First-principles data

According to PBEsol, Na2PdNiO4 in P2/m (up-up-down spin configuration) has an average nearest-neighbour interatomic distance of 2.115 angstrom.